Relaxed structures from a DFT study of Ni on Ga's site in Ga7AlAs8 (F-43m)

They can include metastable forms and reference structures, such as a clean host or a free molecule. Learned potentials proposed many of the starting structures, and made any amorphous part.

A periodic cell (Al4As32Ga27Ni, charge +1), relaxed in r2SCAN:
64
Lattice="0 11.3396 0 -11.3396 0 0 0 0 11.3396" pbc="T T T"
Al -0.017 5.662 0.013
Ga -2.83 8.51 0.01
Al -5.678 11.322 0.012
As -1.351 1.256 1.351
As -7.103 1.416 1.4
As -9.923 4.237 1.401
As -4.236 4.229 1.415
As -7.11 7.104 1.415
As -1.427 7.079 1.424
As -4.261 9.913 1.424
As -10.084 9.988 1.352
Ga -8.547 0.022 2.792
Ga -11.318 2.793 2.792
Ga -5.675 2.833 2.825
Ga -8.507 5.665 2.826
Ga -2.838 5.669 2.834
Ga -5.67 8.503 2.834
Ga -0.014 8.506 2.831
Ga -2.832 11.326 2.832
As -4.25 1.418 4.244
As -1.42 4.231 4.233
As -7.088 4.252 4.244
As -9.922 7.091 4.244
As -7.109 9.921 4.233
As -9.937 1.403 4.262
As -4.264 7.076 4.259
As -1.427 9.912 4.259
Ga -5.667 0.019 5.664
Ga -8.498 2.842 5.657
Ga -2.83 2.834 5.67
Ga -11.321 5.673 5.664
Al -5.673 5.667 5.67
Ga -8.505 8.51 5.67
Ga -2.838 8.502 5.667
Al -0.017 11.323 5.674
As -7.081 1.428 7.078
As -1.407 1.417 7.096
As -9.912 4.26 7.078
As -4.249 4.252 7.084
As -7.087 7.092 7.085
As -1.421 7.1 7.103
As -9.923 9.933 7.096
As -4.239 9.918 7.103
Ga -8.51 0.04 8.502
Ga -2.794 0.019 8.539
Ga -11.299 2.831 8.502
Ga -5.659 2.841 8.496
Ga -8.498 5.681 8.496
Ga -2.83 5.665 8.505
Ga -11.322 8.545 8.54
Ga -5.674 8.51 8.505
As -4.264 1.399 9.933
As -1.404 4.237 9.918
As -7.082 4.257 9.908
As -9.941 7.076 9.932
As -4.248 7.092 9.919
As -7.105 9.935 9.919
As -9.994 1.347 9.982
As -1.351 9.989 10.073
Ni -11.311 0.028 11.309
Ga -8.511 2.828 11.294
Ga -2.792 2.789 11.313
Ga -5.668 5.672 11.319
Ga -8.552 8.547 11.314

A periodic cell (Al4As32Ga27Ni, charge +1, atomic moments summing to 1.5 μB), relaxed in r2SCAN with forces of up to 0.11 eV/Å left:
64
Lattice="0 11.3396 0 -11.3396 0 0 0 0 11.3396" pbc="T T T"
Al -0.009 5.667 0
Ga -2.821 8.519 0.002
Al -5.673 11.33 0.001
Ni -0.033 11.307 0.033
As -1.374 1.365 1.339
As -9.975 9.966 1.339
As -7.087 1.416 1.408
As -9.924 4.253 1.409
As -4.25 4.252 1.419
As -7.088 7.09 1.419
As -1.418 7.085 1.411
As -4.255 9.922 1.411
Ga -8.509 0.018 2.815
Ga -2.819 0.002 2.809
Ga -11.322 2.831 2.815
Ga -5.669 2.843 2.835
Ga -8.497 5.671 2.834
Ga -2.834 5.683 2.835
Ga -11.338 8.521 2.809
Ga -5.656 8.506 2.834
As -9.938 1.402 4.247
As -4.246 1.417 4.24
As -1.426 4.246 4.241
As -9.923 7.094 4.239
As -7.094 9.914 4.241
As -1.414 9.926 4.239
As -7.092 4.248 4.253
As -4.259 7.08 4.259
Ga -5.67 0.021 5.67
Ga -8.505 2.835 5.666
Ga -2.834 2.84 5.67
Ga -11.319 5.67 5.671
Al -5.671 5.668 5.672
Ga -8.5 8.505 5.67
Ga -2.828 8.512 5.654
Al -0.01 11.33 5.671
As -7.107 1.408 7.096
As -1.415 1.418 7.082
As -9.931 4.232 7.096
As -4.258 4.25 7.084
As -7.09 7.082 7.084
As -1.424 7.095 7.086
As -9.921 9.925 7.083
As -4.245 9.917 7.086
Ga -8.532 0.002 8.538
Ga -2.82 0.029 8.517
Ga -11.338 2.808 8.538
Ga -5.674 2.838 8.499
Ga -8.501 5.666 8.498
Ga -2.833 5.673 8.497
Ga -11.311 8.52 8.517
Ga -5.667 8.507 8.497
As -4.266 1.414 9.925
As -7.101 4.239 9.921
As -1.422 4.254 9.915
As -9.925 7.074 9.925
As -4.247 7.093 9.914
As -7.085 9.918 9.915
As -10.03 1.31 10.021
As -1.365 9.974 9.97
Ga -8.529 2.811 11.336
Ga -2.828 2.837 11.327
Ga -5.67 5.669 11.327
Ga -8.503 8.513 11.327

A periodic cell (Al4As32Ga27Ni, charge -3), relaxed in r2SCAN:
64
Lattice="0 11.3396 0 -11.3396 0 0 0 0 11.3396" pbc="T T T"
Ni -0.002 11.317 0.002
Ga -2.785 2.782 0.054
Ga -8.537 8.535 0.055
As -1.296 1.317 1.297
As -10.001 10.028 1.297
As -7.092 1.409 1.41
As -9.919 4.232 1.413
As -4.244 4.255 1.406
As -7.069 7.08 1.41
As -1.4 7.111 1.399
As -4.216 9.928 1.4
Ga -2.769 0.069 2.768
Ga -5.665 2.828 2.822
Ga -0.054 2.783 2.784
Ga -8.502 5.663 2.823
Ga -2.812 5.68 2.812
Ga -5.638 8.509 2.813
Ga -11.26 8.562 2.766
Ga -8.537 11.276 2.786
As -9.924 1.402 4.235
As -4.243 1.411 4.243
As -1.406 4.255 4.243
As -9.917 7.087 4.242
As -4.246 7.073 4.246
As -7.068 9.917 4.241
As -1.401 9.928 4.215
As -7.087 4.241 4.25
Ga -2.813 8.509 5.637
Ga -5.663 0.005 5.663
Ga -8.51 2.816 5.666
Ga -2.822 2.828 5.665
Ga -11.319 5.664 5.662
Al -5.667 5.658 5.666
Ga -8.5 8.507 5.664
Al -11.337 11.328 5.666
As -7.094 1.396 7.094
As -1.411 1.409 7.092
As -9.929 4.233 7.094
As -4.251 4.242 7.085
As -7.085 7.077 7.083
As -1.411 7.08 7.069
As -9.921 9.914 7.094
As -4.241 9.917 7.068
Ga -5.666 2.816 8.51
Ga -8.51 5.663 8.509
Ga -2.824 5.662 8.501
Ga -5.665 8.506 8.498
Ga -0.055 8.535 8.537
Ga -2.787 11.275 8.537
Ga -8.562 0.049 8.561
Ga -11.277 2.767 8.56
As -4.236 1.401 9.924
As -7.094 4.234 9.928
As -1.414 4.232 9.919
As -9.926 7.09 9.926
As -4.243 7.086 9.916
As -7.095 9.914 9.92
As -10.049 1.278 10.049
As -1.298 10.027 10.001
Ga -8.56 2.768 11.276
Ga -5.663 5.664 11.318
Al 0.001 5.658 11.338
Ga -2.767 8.561 11.258
Al -5.667 11.328 11.337

A periodic cell (Al4As32Ga27Ni, charge -2, atomic moments summing to 0.9 μB), relaxed in r2SCAN with forces of up to 0.11 eV/Å left:
64
Lattice="0 11.3396 0 -11.3396 0 0 0 0 11.3396" pbc="T T T"
Ni -11.323 0.027 0.046
Ga -2.835 2.822 0.029
Ga -8.522 8.506 0.023
As -1.39 1.347 1.307
As -10 9.951 1.298
As -7.107 1.405 1.404
As -9.934 4.233 1.404
As -4.269 4.26 1.414
As -7.083 7.074 1.412
As -1.423 7.092 1.404
As -4.244 9.918 1.402
Ga -2.814 0.049 2.783
Ga -5.684 2.826 2.824
Ga -0.054 2.786 2.776
Ga -8.514 5.657 2.822
Ga -2.836 5.677 2.824
Ga -11.291 8.525 2.781
Ga -5.664 8.506 2.821
Ga -8.561 11.29 2.773
As -9.947 1.396 4.228
As -4.264 1.412 4.247
As -7.099 4.242 4.247
As -1.422 4.243 4.239
As -9.928 7.076 4.246
As -7.098 9.919 4.236
As -1.418 9.921 4.212
As -4.26 7.082 4.256
Ga -5.676 0.003 5.665
Ga -8.523 2.816 5.653
Ga -2.839 2.826 5.665
Ga -11.338 5.665 5.665
Al -5.68 5.66 5.664
Ga -8.513 8.502 5.663
Ga -2.826 8.514 5.653
Al -0.017 11.321 5.661
As -7.104 1.402 7.082
As -1.419 1.411 7.086
As -9.935 4.236 7.08
As -4.26 4.248 7.082
As -7.091 7.08 7.08
As -1.411 7.099 7.088
As -9.93 9.917 7.086
As -4.24 9.928 7.089
Ga -8.552 0.039 8.535
Ga -11.299 2.79 8.536
Ga -5.678 2.822 8.498
Ga -8.514 5.66 8.496
Ga -2.832 5.668 8.496
Ga -5.671 8.508 8.496
Ga -0.025 8.543 8.557
Ga -2.789 11.315 8.558
As -4.264 1.41 9.925
As -7.102 4.236 9.918
As -1.426 4.236 9.911
As -9.928 7.069 9.923
As -4.252 7.087 9.913
As -7.102 9.914 9.909
As -10.026 1.312 9.994
As -1.309 10.023 10.028
Ga -8.557 2.783 11.284
Ga -5.676 5.666 11.322
Al -0.017 5.655 11.334
Ga -2.794 8.544 11.281
Al -5.684 11.323 11.334

A periodic cell (Al4As32Ga27Ni, atomic moments summing to 0.9 μB), relaxed in r2SCAN with forces of up to 0.15 eV/Å left:
64
Lattice="0 11.3396 0 -11.3396 0 0 0 0 11.3396" pbc="T T T"
Ga -2.814 2.809 -0.001
Al -0.016 5.66 0.007
Ga -8.531 8.526 0
Ga -2.832 8.508 0.011
Al -5.68 11.323 0.007
As -1.38 1.288 1.321
As -10.052 9.96 1.321
As -7.102 1.414 1.403
As -9.925 4.238 1.403
As -4.248 4.242 1.415
As -7.098 7.091 1.414
As -1.425 7.076 1.425
As -4.264 9.915 1.425
Ga -8.553 0.001 2.782
Ga -2.828 0.007 2.816
Ga -11.338 2.787 2.782
Ga -5.674 2.834 2.829
Ga -8.506 5.666 2.829
Ga -2.839 5.669 2.839
Ga -11.333 8.512 2.817
Ga -5.671 8.5 2.839
As -9.943 1.396 4.247
As -4.253 1.414 4.247
As -7.09 4.249 4.246
As -1.416 4.232 4.232
As -9.926 7.086 4.246
As -7.108 9.924 4.233
As -1.423 9.917 4.244
As -4.259 7.081 4.265
Ga -5.666 0.013 5.669
Ga -8.506 2.833 5.655
Ga -2.829 2.832 5.67
Ga -11.327 5.674 5.669
Al -5.674 5.667 5.672
Ga -8.508 8.51 5.669
Ga -2.828 8.511 5.671
Al -0.016 11.322 5.674
As -7.086 1.421 7.078
As -1.408 1.418 7.094
As -9.919 4.252 7.077
As -4.249 4.253 7.079
As -7.087 7.092 7.081
As -1.414 7.107 7.108
As -9.921 9.931 7.095
As -4.232 9.927 7.108
Ga -8.51 0.038 8.517
Ga -11.303 2.83 8.517
Ga -5.663 2.841 8.496
Ga -8.5 5.677 8.495
Ga -2.829 5.669 8.505
Ga -5.669 8.511 8.505
Ga -2.789 0.022 8.562
Ga -11.318 8.55 8.562
As -4.273 1.41 9.931
As -1.417 4.243 9.917
As -7.082 4.258 9.908
As -9.928 7.068 9.931
As -4.25 7.089 9.918
As -7.098 9.923 9.916
As -9.98 1.36 9.968
As -1.359 9.98 10.062
Ni -11.31 0.03 11.309
Ga -8.511 2.829 11.296
Ga -5.667 5.672 11.332

A periodic cell (Al4As32Ga27Ni, atomic moments summing to 2.2 μB), relaxed in r2SCAN with forces of up to 0.11 eV/Å left:
64
Lattice="0 11.3396 0 -11.3396 0 0 0 0 11.3396" pbc="T T T"
Al -0.006 5.665 0.002
Al -5.675 11.334 0.002
Ni -0.035 11.305 0.025
As -7.083 1.42 1.415
As -1.361 1.379 1.359
As -9.92 4.256 1.415
As -4.246 4.251 1.417
As -7.089 7.094 1.417
As -1.415 7.091 1.409
As -4.249 9.925 1.409
As -9.96 9.979 1.359
Ga -8.513 0.011 2.82
Ga -2.815 0.009 2.809
Ga -11.33 2.826 2.82
Ga -5.669 2.84 2.833
Ga -8.5 5.671 2.833
Ga -2.832 5.681 2.831
Ga -11.331 8.525 2.808
Ga -5.658 8.508 2.831
As -4.247 1.417 4.243
As -1.42 4.25 4.244
As -9.923 7.093 4.243
As -7.09 9.92 4.243
As -1.413 9.926 4.242
As -9.929 1.411 4.258
As -7.089 4.251 4.254
As -4.26 7.08 4.255
Ga -5.673 0.01 5.669
Ga -8.506 2.834 5.67
Ga -2.836 2.84 5.666
Ga -11.33 5.668 5.669
Al -5.674 5.666 5.67
Ga -8.5 8.504 5.667
Ga -2.833 8.507 5.652
Al -0.007 11.334 5.67
As -7.103 1.409 7.099
As -1.418 1.42 7.081
As -9.931 4.237 7.098
As -4.259 4.251 7.085
As -7.089 7.081 7.085
As -1.421 7.094 7.084
As -9.921 9.922 7.08
As -4.246 9.918 7.084
Ga -8.538 0.001 8.534
Ga -2.824 0.01 8.509
Ga -11.338 2.802 8.534
Ga -5.674 2.834 8.502
Ga -8.506 5.666 8.502
Ga -2.836 5.67 8.495
Ga -11.33 8.516 8.509
Ga -5.67 8.504 8.495
As -4.261 1.411 9.925
As -7.103 4.236 9.927
As -1.419 4.255 9.916
As -9.929 7.079 9.925
As -4.25 7.09 9.917
As -7.084 9.921 9.916
As -10.018 1.322 10.015
As -1.367 9.973 9.953
Ga -8.537 2.803 11.336
Ga -2.822 2.826 11.328
Ga -5.673 5.667 11.327
Ga -8.514 8.517 11.328
Ga -2.818 8.522 11.324

A periodic cell (Al4As32Ga27Ni, charge -1, atomic moments summing to 1.6 μB), relaxed in r2SCAN with forces of up to 0.16 eV/Å left:
64
Lattice="0 11.3396 0 -11.3396 0 0 0 0 11.3396" pbc="T T T"
Al -5.675 -0.001 0.006
Ga -0.009 0.041 0.042
Ga -2.791 2.821 0.034
Ga -8.51 2.874 0.004
Al -11.311 5.655 0.013
Ga -5.663 5.669 -0.001
As -7.094 1.423 1.413
As -9.95 4.224 1.441
As -4.246 4.249 1.418
As -7.079 7.096 1.41
As -1.411 7.081 1.413
As -9.921 9.925 1.421
As -4.252 9.921 1.414
As -1.348 1.485 1.524
Ga -8.548 0.049 2.849
Ga -2.816 0.016 2.806
Ga -5.669 2.832 2.836
Ni -11.29 2.874 2.796
Ga -2.791 5.631 2.847
Ga -8.512 5.662 2.793
Ga -5.662 8.506 2.833
Ga -0.002 8.505 2.836
As -10.036 1.465 4.203
As -1.349 4.143 4.185
As -7.095 4.255 4.245
As -9.919 7.078 4.246
As -7.098 9.936 4.244
As -4.247 1.415 4.252
As -4.244 7.067 4.252
As -1.42 9.925 4.252
Ga -8.548 2.818 5.619
Ga -0.009 5.625 5.627
Al -11.331 0.006 5.662
Ga -5.67 0.004 5.663
Ga -2.819 2.861 5.652
Al -5.675 5.662 5.668
Ga -8.503 8.505 5.664
Ga -2.832 8.501 5.661
As -7.098 1.424 7.072
As -1.421 1.416 7.083
As -9.921 4.247 7.083
As -4.252 4.255 7.087
As -7.083 7.089 7.084
As -1.408 7.075 7.071
As -9.921 9.922 7.085
As -4.248 9.925 7.083
Ga -8.503 0.004 8.502
Ga -2.831 0.007 8.508
Ga -5.662 2.836 8.502
Ga -0.002 2.831 8.503
Ga -8.505 5.675 8.498
Ga -2.827 5.67 8.502
Ga -11.329 8.505 8.503
Ga -5.664 8.509 8.5
As -9.918 1.422 9.929
As -4.245 1.416 9.941
As -7.078 4.259 9.911
As -1.411 4.255 9.926
As -9.925 7.085 9.924
As -4.25 7.087 9.921
As -7.084 9.924 9.918
As -1.408 9.936 9.933
Ga -8.505 8.509 11.334
Ga -2.828 8.506 11.338

A periodic cell (Al4As32Ga27Ni, charge +1), relaxed in r2SCAN:
64
Lattice="0 11.3396 0 -11.3396 0 0 0 0 11.3396" pbc="T T T"
Ga -11.318 0.048 0.035
Al -5.674 0.002 0.008
Ga -2.789 2.852 0.023
Al -11.299 5.655 0.01
Ga -2.824 8.504 0.001
As -7.096 1.436 1.412
As -4.248 4.245 1.419
As -7.078 7.096 1.402
As -1.397 7.076 1.413
As -9.925 9.922 1.422
As -4.241 9.927 1.413
As -9.978 4.186 1.476
As -1.349 1.49 1.57
Ga -2.828 0.005 2.843
Ga -8.543 0.056 2.815
Ga -5.666 2.829 2.839
Ni -11.305 2.868 2.804
Ga -2.787 5.637 2.815
Ga -8.507 5.667 2.787
Ga -5.659 8.507 2.814
Ga -0.006 8.508 2.84
As -10.08 1.478 4.195
As -1.35 4.09 4.185
As -7.097 4.255 4.232
As -9.92 7.075 4.235
As -7.106 9.938 4.247
As -4.259 1.411 4.258
As -4.239 7.062 4.254
As -1.425 9.912 4.256
Ga -8.54 2.852 5.617
Ga -11.318 5.631 5.625
Ga -5.674 0.001 5.666
Ga -2.832 2.826 5.669
Al -5.674 5.661 5.664
Ga -8.503 8.504 5.664
Ga -2.835 8.499 5.663
Al -0.026 11.338 5.673
As -7.104 1.418 7.07
As -1.427 1.412 7.097
As -9.923 4.245 7.087
As -4.244 4.256 7.081
As -7.082 7.089 7.079
As -1.414 7.07 7.069
As -9.92 9.929 7.077
As -4.254 9.92 7.087
Ga -8.502 0.003 8.502
Ga -2.835 0.004 8.51
Ga -0.006 2.829 8.5
Ga -5.659 2.854 8.501
Ga -8.494 5.685 8.497
Ga -2.825 5.67 8.503
Ga -11.309 8.507 8.502
Ga -5.665 8.51 8.498
As -9.918 1.432 9.928
As -4.242 1.411 9.944
As -7.076 4.265 9.911
As -1.398 4.256 9.927
As -9.916 7.085 9.923
As -4.245 7.089 9.918
As -7.082 9.928 9.917
As -1.415 9.938 9.938
Ga -8.505 2.88 11.337
Ga -5.66 5.68 11.329
Ga -8.495 8.513 11.323

A periodic cell (Al4As32Ga27Ni, charge +1, atomic moments summing to 1.5 μB), relaxed in r2SCAN with forces of up to 0.12 eV/Å left:
64
Lattice="0 11.3396 0 -11.3396 0 0 0 0 11.3396" pbc="T T T"
Ga -11.312 0.025 0.013
Ga -8.527 2.842 0.034
Ga -2.817 2.861 0
Al -11.334 5.639 0.036
As -7.08 1.418 1.411
As -4.256 4.258 1.411
As -7.098 7.078 1.415
As -1.415 7.091 1.408
As -9.918 9.92 1.415
As -4.242 9.931 1.411
As -1.37 1.477 1.466
As -10.021 4.152 1.514
Ga -8.497 0.016 2.828
Ga -2.816 0.013 2.838
Ga -5.663 2.836 2.83
Ga -8.523 5.648 2.827
Ga -2.823 5.679 2.824
Ga -5.662 8.505 2.823
Ga -0.002 8.51 2.83
Ni -0.024 2.801 2.867
As -4.253 1.419 4.246
As -9.971 1.461 4.18
As -1.373 4.199 4.171
As -7.082 4.256 4.242
As -9.921 7.09 4.242
As -1.409 9.925 4.249
As -4.253 7.083 4.258
As -7.084 9.925 4.253
Ga -8.502 2.848 5.642
Ga -2.815 2.839 5.647
Ga -11.32 5.668 5.646
Al -11.328 0.014 5.652
Ga -5.657 0.004 5.669
Al -5.668 5.673 5.674
Ga -8.492 8.509 5.672
Ga -2.829 8.514 5.661
As -7.09 1.412 7.076
As -1.407 1.422 7.074
As -9.926 4.246 7.074
As -4.242 4.254 7.074
As -7.088 7.086 7.089
As -1.421 7.085 7.076
As -9.917 9.928 7.078
As -4.246 9.924 7.087
Ga -8.495 0.001 8.504
Ga -2.822 0.017 8.496
Ga -0.002 2.836 8.499
Ga -5.662 2.855 8.505
Ga -8.5 5.676 8.506
Ga -2.829 5.674 8.5
Ga -11.309 8.506 8.508
Ga -5.661 8.512 8.499
As -9.92 1.425 9.916
As -4.249 1.41 9.925
As -7.102 4.246 9.93
As -1.409 4.259 9.915
As -9.932 7.064 9.937
As -4.253 7.087 9.916
As -7.085 9.918 9.917
As -1.42 9.932 9.922
Ga -5.673 5.678 11.331
Ga -8.498 8.501 11.329
Ga -2.83 8.512 11.335
Al -5.667 11.338 11.338

A periodic cell (Al4As32Ga27Ni, charge -3), relaxed in r2SCAN with forces of up to 0.21 eV/Å left:
64
Lattice="0 11.3396 0 -11.3396 0 0 0 0 11.3396" pbc="T T T"
Al -5.671 0.006 -0.001
Ga -0.063 0.04 0.031
Ga -2.789 2.768 0.028
Ga -5.673 5.66 0.008
Ga -8.509 8.499 0.002
Ga -8.562 2.905 0.059
Al -11.287 5.61 0.057
As -7.098 1.423 1.411
As -4.22 4.256 1.412
As -7.093 7.081 1.429
As -1.409 7.076 1.411
As -9.914 9.949 1.41
As -4.236 9.933 1.402
As -1.281 1.549 1.5
As -10.049 4.133 1.537
Ga -2.763 0.071 2.735
Ni -11.337 2.836 2.83
Ga -5.661 2.842 2.827
Ga -8.559 5.61 2.767
Ga -11.325 8.508 2.826
Ga -5.654 8.514 2.808
Ga -8.541 0.052 2.896
Ga -2.788 5.642 2.897
As -10.017 1.526 4.142
As -1.28 4.171 4.115
As -4.201 1.436 4.231
As -7.097 4.255 4.247
As -7.063 9.934 4.236
As -1.396 9.966 4.224
As -9.916 7.069 4.251
As -4.254 7.099 4.252
Ga -5.637 0.027 5.641
Al -11.269 0.057 5.607
Ga -8.541 2.77 5.617
Ga -2.76 2.93 5.593
Ga -0.061 5.637 5.626
Ga -8.495 8.512 5.649
Ga -2.809 8.533 5.637
Al -5.671 5.668 5.663
As -1.394 1.443 7.039
As -7.062 1.431 7.075
As -9.913 4.257 7.059
As -4.233 4.265 7.072
As -7.087 7.09 7.085
As -1.408 7.111 7.078
As -9.912 9.943 7.065
As -4.235 9.936 7.072
Ga -8.497 0.021 8.497
Ga -2.809 0.032 8.472
Ga -11.325 2.841 8.499
Ga -5.653 2.861 8.494
Ga -8.511 5.667 8.51
Ga -2.817 5.677 8.5
Ga -11.307 8.514 8.492
Ga -5.656 8.512 8.495
As -9.918 1.419 9.941
As -4.253 1.415 9.908
As -7.094 4.24 9.927
As -1.411 4.254 9.932
As -9.943 7.069 9.94
As -4.251 7.081 9.926
As -7.087 9.924 9.917
As -1.409 9.929 9.894
Ga -2.817 8.508 11.329

A periodic cell (Al4As32Ga27Ni, charge -2, atomic moments summing to 0.9 μB), relaxed in r2SCAN with forces of up to 0.13 eV/Å left:
64
Lattice="0 11.3396 0 -11.3396 0 0 0 0 11.3396" pbc="T T T"
Al -5.677 0.003 0.008
Ga -0.043 0.013 0.007
Ga -2.777 2.784 0.037
Ga -8.544 2.891 0.03
Al -11.296 5.632 0.04
Ga -5.658 5.662 0.011
Ga -8.5 8.503 0
Ga -2.828 8.501 0.002
As -7.097 1.427 1.412
As -4.219 4.246 1.424
As -7.08 7.086 1.423
As -1.408 7.078 1.419
As -9.92 9.931 1.407
As -4.25 9.924 1.412
As -1.306 1.462 1.486
As -9.989 4.178 1.497
Ga -2.791 0.037 2.774
Ga -5.666 2.838 2.834
Ni -0.031 2.872 2.797
Ga -8.543 5.645 2.78
Ga -11.333 8.51 2.835
Ga -5.659 8.508 2.827
Ga -8.562 0.061 2.861
Ga -2.777 5.634 2.885
As -4.222 1.429 4.244
As -10.042 1.513 4.161
As -1.305 4.186 4.209
As -7.097 4.261 4.244
As -7.091 9.943 4.234
As -1.414 9.94 4.246
As -9.919 7.083 4.255
As -4.25 7.079 4.259
Al -11.309 0.039 5.634
Ga -5.666 0.023 5.649
Ga -8.563 2.813 5.61
Ga -2.789 2.897 5.634
Al -5.676 5.663 5.67
Ga -0.041 5.665 5.658
Ga -8.501 8.516 5.658
Ga -2.829 8.516 5.658
As -7.092 1.439 7.067
As -1.415 1.425 7.073
As -9.92 4.267 7.082
As -4.248 4.259 7.088
As -7.086 7.094 7.085
As -1.42 7.104 7.095
As -9.922 9.937 7.076
As -4.257 9.936 7.075
Ga -8.501 0.016 8.496
Ga -2.83 0.012 8.496
Ga -11.333 2.837 8.501
Ga -5.662 2.846 8.502
Ga -8.499 5.672 8.51
Ga -2.826 5.669 8.511
Ga -11.324 8.508 8.502
Ga -5.664 8.512 8.5
As -9.92 1.418 9.931
As -4.251 1.415 9.931
As -7.081 4.25 9.928
As -1.407 4.252 9.934
As -9.928 7.078 9.934
As -4.253 7.085 9.925
As -7.087 9.928 9.917
As -1.42 9.915 9.907

A periodic cell (Al4As32Ga27Ni, atomic moments summing to 0.9 μB), relaxed in r2SCAN with forces of up to 0.15 eV/Å left:
64
Lattice="0 11.3396 0 -11.3396 0 0 0 0 11.3396" pbc="T T T"
Al -5.672 0.005 0.008
Ga -2.808 2.843 0.026
Ga -8.501 2.882 0.004
Al -11.309 5.655 0.016
Ga -2.823 8.509 0.003
Ga -11.323 0.061 0.053
As -7.094 1.433 1.413
As -4.262 4.263 1.412
As -7.081 7.103 1.405
As -1.41 7.082 1.414
As -9.922 9.936 1.43
As -4.245 9.93 1.414
As -1.379 1.515 1.549
As -9.966 4.21 1.455
Ga -2.829 0.018 2.835
Ga -8.528 0.054 2.847
Ga -5.667 2.837 2.836
Ni -11.301 2.874 2.801
Ga -2.803 5.641 2.832
Ga -8.504 5.663 2.789
Ga -5.658 8.509 2.825
Ga -0.007 8.51 2.836
As -10.045 1.485 4.194
As -1.38 4.116 4.165
As -7.094 4.26 4.239
As -9.921 7.08 4.234
As -7.096 9.935 4.248
As -4.265 1.414 4.262
As -4.246 7.075 4.255
As -1.416 9.931 4.255
Ga -8.524 2.825 5.622
Ga -11.321 5.616 5.611
Al -11.328 0.015 5.66
Ga -2.832 2.837 5.662
Al -5.672 5.665 5.665
Ga -8.502 8.507 5.663
Ga -2.825 8.504 5.658
Ga -5.671 11.335 5.675
As -7.095 1.423 7.077
As -1.419 1.416 7.084
As -9.92 4.244 7.078
As -4.248 4.26 7.083
As -7.084 7.093 7.078
As -1.41 7.069 7.062
As -9.922 9.928 7.082
As -4.245 9.921 7.089
Ga -8.502 0.008 8.505
Ga -2.828 0.011 8.508
Ga -5.658 2.846 8.502
Ga -0.007 2.837 8.5
Ga -8.499 5.683 8.494
Ga -2.823 5.67 8.501
Ga -11.313 8.508 8.503
Ga -5.665 8.512 8.499
As -9.921 1.438 9.929
As -4.247 1.417 9.937
As -7.079 4.268 9.907
As -1.41 4.26 9.927
As -9.924 7.086 9.925
As -4.245 7.097 9.915
As -7.085 9.932 9.919
As -1.411 9.947 9.941
Ga -5.665 5.685 11.328
Ga -8.501 8.517 11.331

A periodic cell (Al4As32Ga27Ni, atomic moments summing to 2.2 μB), relaxed in r2SCAN:
64
Lattice="0 11.3396 0 -11.3396 0 0 0 0 11.3396" pbc="T T T"
Ga -11.33 0.015 0.003
Ga -8.533 2.84 0.028
Al -11.335 5.637 0.032
As -7.079 1.42 1.41
As -1.361 1.472 1.449
As -4.249 4.256 1.413
As -7.099 7.075 1.422
As -1.413 7.093 1.408
As -9.917 9.924 1.415
As -4.244 9.93 1.412
As -10.009 4.164 1.505
Ga -8.508 0.022 2.826
Ga -2.811 0.02 2.819
Ga -5.665 2.838 2.831
Ga -8.533 5.641 2.828
Ga -2.817 5.669 2.827
Ga -11.338 8.508 2.831
Ga -5.665 8.503 2.822
Ni -0.023 2.802 2.86
As -4.245 1.422 4.245
As -9.959 1.469 4.201
As -1.356 4.216 4.192
As -7.079 4.259 4.248
As -1.409 9.93 4.246
As -9.916 7.094 4.251
As -4.249 7.082 4.257
As -7.085 9.93 4.25
Ga -8.507 2.843 5.647
Ga -2.808 2.848 5.645
Al -11.326 0.016 5.652
Ga -5.66 0.006 5.663
Ga -11.33 5.665 5.653
Al -5.67 5.671 5.672
Ga -8.495 8.509 5.67
Ga -2.829 8.513 5.658
As -7.085 1.418 7.079
As -1.408 1.421 7.077
As -9.918 4.254 7.084
As -4.243 4.255 7.076
As -7.084 7.088 7.09
As -1.416 7.088 7.078
As -9.917 9.928 7.08
As -4.248 9.925 7.082
Ga -8.496 -0.001 8.5
Ga -2.83 0.01 8.494
Ga -11.338 2.837 8.499
Ga -5.664 2.846 8.504
Ga -8.502 5.676 8.508
Ga -2.832 5.675 8.498
Ga -11.322 8.503 8.505
Ga -5.664 8.511 8.498
As -9.918 1.419 9.914
As -4.25 1.411 9.926
As -7.099 4.246 9.932
As -1.412 4.26 9.916
As -9.932 7.069 9.939
As -4.255 7.087 9.919
As -7.085 9.918 9.919
As -1.417 9.93 9.919
Ga -2.819 2.842 11.338
Ga -5.674 5.673 11.335
Ga -8.502 8.499 11.332
Ga -2.833 8.51 11.332
Al -5.671 11.335 11.336
